First-principles data

We ran r2SCAN meta-GGA on F on N's site with added H near the interface of SiO2 on the polar faces of GaN (3.2 Å into the GaN from interface 1, the Ga face, (0001), of GaN against SiO2) (remark: one site in one model; an unsure charge correction; its depth differs with its charge; not checked against measurements) and found that its binding energy (positive if bound) relative to interstitial H 4.8 Å into the GaN (Fermi level at the VBM of GaN) is 0.04 eV.